RbLuRuH6 [F-43m] / PBEsol+SOC / harmonic mean of the directional hole effective masses: 3.547 mₑ
BeHg$_{3}$S$_{4}$ [P$\bar{4}$3m, cubic] / PBEsol / harmonic mean of the directional hole effective masses: 0.865 mₑ / G$_{Hill}$: 22.90 GPa / Young's modulus (Voigt–Reuss–Hill average): 61.75 GPa / highest Gamma-point phonon wavenumber of the calculated cell: 480.1 1/cm / ΔE$_{mix}$ vs. F$\bar{4}$3m BeS and F$\bar{4}$3m HgS: 43.64 meV per atom / VRH Poisson's ratio: 0.348
CsLiCdO$_{2}$ [C2/m, monoclinic] / PBEsol (remark: doubtful) / harmonic mean of the directional hole effective masses: 2.077 mₑ
ordered Mg$_{0.5}$Hg$_{0.5}$S [R3m, rhombohedral] / PBEsol / harmonic mean of the directional hole effective masses: 0.265 mₑ / G$_{Hill}$: 16.50 GPa / Young's modulus (Voigt–Reuss–Hill average): 45.26 GPa / second-order elastic constant C$_{11}$: 88.81 GPa / second-order elastic constant C$_{12}$: 49.72 GPa
GaAl$_{2}$As$_{3}$ [C222$_{1}$, orthorhombic] / r2SCAN / harmonic mean of the directional hole effective masses: 0.222 mₑ / G$_{Hill}$: 45.92 GPa / Young's modulus (Voigt–Reuss–Hill average): 114.5 GPa / VRH Poisson's ratio: 0.246 / Vickers hardness H$_{V}$ from an empirical formula: 6.934 GPa
ordered Cd$_{0.8}$Hg$_{0.2}$Se$_{0.4}$Te$_{0.6}$ [Imm2, orthorhombic] / AM05 (remark: doubtful: the gap is so narrow that the bands may be inverted) / harmonic mean of the directional hole effective masses: 0.077 mₑ
YGaOSe$_{2}$ [P4/nmm, tetragonal] / PBEsol / harmonic mean of the directional hole effective masses: 0.416 mₑ
Ba$_{4}$SeSH$_{4}$ [Cmmm, orthorhombic] / vdW-DF3-opt2 / harmonic mean of the directional hole effective masses: 1.685 mₑ / G$_{Hill}$: 18.64 GPa / Young's modulus (Voigt–Reuss–Hill average): 48.20 GPa / highest Gamma-point phonon wavenumber of the calculated cell: 912.6 1/cm / ΔE$_{mix}$ vs. I4/mmm Ba$_{2}$SeH$_{2}$ and I4/mmm Ba$_{2}$SH$_{2}$: 3.709 meV per atom / VRH Poisson's ratio: 0.293
Ba3BeN2Se [P4/mmm] / mBEEF / harmonic mean of the directional hole effective masses: 0.891 mₑ
LuBiO$_{4}$ [P2/c, monoclinic] / PBEsol (remark: doubtful) / harmonic mean of the directional hole effective masses: 1.086 mₑ
LuScTa$_{2}$O$_{8}$ [I$\bar{4}$m2, tetragonal] / r2SCAN / harmonic mean of the directional hole effective masses: 1.543 mₑ
ordered Cs$_{0.5}$Rb$_{0.5}$AuClF$_{2}$ [Cm, monoclinic] / PBEsol+D3(BJ) (remark: doubtful) / harmonic mean of the directional hole effective masses: 2.437 mₑ
Cd$_{2}$SrWO$_{6}$ [C2/m, monoclinic] / PBEsol / harmonic mean of the directional hole effective masses: 2.080 mₑ / G$_{Hill}$: 36.81 GPa / Young's modulus (Voigt–Reuss–Hill average): 100.1 GPa / VRH Poisson's ratio: 0.360 / longitudinal sound speed in the polycrystalline material: 4.837 km/s
Na$_{2}$AgCl$_{3}$ [Immm, orthorhombic] / PBEsol (remark: doubtful) / harmonic mean of the directional hole effective masses: 1.393 mₑ
ordered In$_{0.2}$Al$_{0.8}$N [R$\bar{3}$m, rhombohedral] / r2SCAN / harmonic mean of the directional hole effective masses: 0.829 mₑ
Cs$_{2}$K$_{2}$BeBi$_{2}$ [R3m, rhombohedral] / PBEsol / harmonic mean of the directional hole effective masses: 1.617 mₑ / G$_{Hill}$: 4.41 GPa / Young's modulus (Voigt–Reuss–Hill average): 11.68 GPa / highest Gamma-point phonon wavenumber of the calculated cell: 649.0 1/cm / ΔE$_{mix}$ vs. R$\bar{3}$m Cs$_{4}$BeBi$_{2}$ and R$\bar{3}$m K$_{4}$BeBi$_{2}$: 14.5 meV per atom / VRH Poisson's ratio: 0.324